single Ta adatom at an A step (with a square microfacet) of Pd(111)
functional: transition-state theory on r²SCAN+rVV10 with PBEsol's prefactor
remark: this method missed its lab check on barriers; the adatom is metastable, as it's lower once it enters or rearranges the surface; the slab's magnetism may be an artefact
edge-diffusion jump rate per path along the base of the step at 25 °C: 0.0074 s⁻¹
edge-diffusion jump rate per path along the base of the step at 100 °C: 6.4 s⁻¹
edge-diffusion jump rate per path along the base of the step at 250 °C: 14000 s⁻¹
edge-diffusion jump rate per path along the base of the step at 400 °C: 1e+06 s⁻¹

single In adatom at an A step (with a square microfacet) of Cu(111)
functional: transition-state theory on r²SCAN+rVV10
remark: this method missed its lab check on barriers
edge-diffusion jump rate per path along the base of the step at 25 °C: 4.4e+09 s⁻¹
edge-diffusion jump rate per path along the base of the step at 100 °C: 1.5e+10 s⁻¹
edge-diffusion jump rate per path along the base of the step at 250 °C: 5.8e+10 s⁻¹

single Pd adatom at a close-packed step of Au(100)
functional: transition-state theory on RPBE with r²SCAN+rVV10's prefactor
remark: the same calculation in r2SCAN+rVV10 missed its lab check on barriers
edge-diffusion jump rate per path along the base of the step at 25 °C: 290000 s⁻¹
edge-diffusion jump rate per path along the base of the step at 100 °C: 7.8e+06 s⁻¹
edge-diffusion jump rate per path along the base of the step at 250 °C: 3.3e+08 s⁻¹
edge-diffusion jump rate per path along the base of the step at 400 °C: 2.7e+09 s⁻¹

single Zn adatom at a close-packed step of W(110)
functional: transition-state theory on PBEsol with r²SCAN+rVV10's prefactor
remark: the same calculation in r2SCAN+rVV10 missed its lab check on barriers
edge-diffusion jump rate per path along the base of the step at 25 °C: 3.1e+06 s⁻¹
edge-diffusion jump rate per path along the base of the step at 100 °C: 4.9e+07 s⁻¹
edge-diffusion jump rate per path along the base of the step at 250 °C: 1.1e+09 s⁻¹
edge-diffusion jump rate per path along the base of the step at 400 °C: 6.4e+09 s⁻¹

single Bi adatom at an A step (with a square microfacet) of Ti(0001)
functional: transition-state theory on RPBE with PBEsol's prefactor
remark: the same calculation in r2SCAN+rVV10 missed its lab check on barriers
edge-diffusion jump rate per path along the base of the step at 25 °C: 8.8e+08 s⁻¹
edge-diffusion jump rate per path along the base of the step at 100 °C: 3.7e+09 s⁻¹
edge-diffusion jump rate per path along the base of the step at 250 °C: 1.9e+10 s⁻¹
edge-diffusion jump rate per path along the base of the step at 400 °C: 4.7e+10 s⁻¹

one adsorbed nickel atom at a step with a triangular microfacet (B type) on the (0001) surface of hafnium
functional: transition-state theory on PBEsol
remark: the same calculation in r2SCAN+rVV10 missed its lab check on barriers
edge-diffusion jump rate per path along the base of the step at 25 °C: 2.9e+10 s⁻¹
edge-diffusion jump rate per path along the base of the step at 100 °C: 6.8e+10 s⁻¹

one adsorbed tin atom at a step with a triangular microfacet (B type) on the (111) surface of silver
functional: transition-state theory on PBEsol with r²SCAN+rVV10's prefactor
remark: the same calculation in r2SCAN+rVV10 missed its lab check on barriers; the adatom is metastable, as it's lower once it enters or rearranges the surface
edge-diffusion jump rate per path along the base of the step at 25 °C: 1.3e+06 s⁻¹
edge-diffusion jump rate per path along the base of the step at 100 °C: 2.2e+07 s⁻¹
edge-diffusion jump rate per path along the base of the step at 250 °C: 5.4e+08 s⁻¹
edge-diffusion jump rate per path along the base of the step at 400 °C: 3.2e+09 s⁻¹

single Cr adatom at a close-packed step of Rh(100)
functional: transition-state theory on RPBE with PBEsol's prefactor
remark: the same calculation in r2SCAN+rVV10 missed its lab check on barriers; functionals disagree on its spin
edge-diffusion jump rate per path along the base of the step at 25 °C: 13000 s⁻¹
edge-diffusion jump rate per path along the base of the step at 100 °C: 700000 s⁻¹
edge-diffusion jump rate per path along the base of the step at 250 °C: 6.7e+07 s⁻¹
edge-diffusion jump rate per path along the base of the step at 400 °C: 8.4e+08 s⁻¹

a single Zr adatom at an A step (with a square microfacet) of Re(0001)
functional: transition-state theory on r²SCAN+rVV10
remark: this method missed its lab check on barriers; only a scale, as the barrier is under 3 kT
edge-diffusion jump rate per path along the base of the step at 400 °C: 1.9e+11 s⁻¹

single Mg adatom at a B-type step on Mg(0001)
functional: transition-state theory on RPBE with r²SCAN+rVV10's prefactor
remark: the same calculation in r2SCAN+rVV10 missed its lab check on barriers; only a scale, as the barrier is under 3 kT
edge-diffusion jump rate per path along the base of the step at 400 °C: 2e+11 s⁻¹

one adsorbed tungsten atom at a step with a triangular microfacet (B type) on the (0001) surface of osmium
functional: transition-state theory on PBEsol with r²SCAN+rVV10's prefactor
remark: the same calculation in r2SCAN+rVV10 missed its lab check on barriers
edge-diffusion jump rate per path along the base of the step at 25 °C: 4.4e-07 s⁻¹
edge-diffusion jump rate per path along the base of the step at 100 °C: 0.0024 s⁻¹
edge-diffusion jump rate per path along the base of the step at 250 °C: 44 s⁻¹
edge-diffusion jump rate per path along the base of the step at 400 °C: 10000 s⁻¹

a single Al adatom at a B step (with a triangular microfacet) of Ru(0001)
functional: transition-state theory on r²SCAN+rVV10 with PBEsol's prefactor
remark: this method missed its lab check on barriers; the slab's magnetism may be an artefact
edge-diffusion jump rate per path along the base of the step at 25 °C: 3e+07 s⁻¹
edge-diffusion jump rate per path along the base of the step at 100 °C: 3.1e+08 s⁻¹
edge-diffusion jump rate per path along the base of the step at 250 °C: 4.4e+09 s⁻¹
edge-diffusion jump rate per path along the base of the step at 400 °C: 1.9e+10 s⁻¹

one adsorbed tantalum atom at a step with a triangular microfacet (B type) on the (0001) surface of cobalt
functional: transition-state theory on RPBE
remark: the same calculation in r2SCAN+rVV10 missed its lab check on barriers
edge-diffusion jump rate per path along the base of the step at 25 °C: 4.5e+06 s⁻¹
edge-diffusion jump rate per path along the base of the step at 100 °C: 5.7e+07 s⁻¹
edge-diffusion jump rate per path along the base of the step at 250 °C: 1e+09 s⁻¹
edge-diffusion jump rate per path along the base of the step at 400 °C: 5.1e+09 s⁻¹

one adsorbed iridium atom at a step with a triangular microfacet (B type) on the (0001) surface of zirconium
functional: transition-state theory on r²SCAN+rVV10 with PBEsol's prefactor
remark: this method missed its lab check on barriers; the slab's magnetism may be an artefact
edge-diffusion jump rate per path along the base of the step at 25 °C: 4.9e+09 s⁻¹
edge-diffusion jump rate per path along the base of the step at 100 °C: 1.6e+10 s⁻¹
edge-diffusion jump rate per path along the base of the step at 250 °C: 6e+10 s⁻¹

a single Bi adatom at a close-packed step of Ni(100)
functional: transition-state theory on r²SCAN+rVV10 with RPBE's prefactor
remark: this method missed its lab check on barriers
edge-diffusion jump rate per path along the base of the step at 25 °C: 510000 s⁻¹
edge-diffusion jump rate per path along the base of the step at 100 °C: 1e+07 s⁻¹
edge-diffusion jump rate per path along the base of the step at 250 °C: 3.1e+08 s⁻¹
edge-diffusion jump rate per path along the base of the step at 400 °C: 2.1e+09 s⁻¹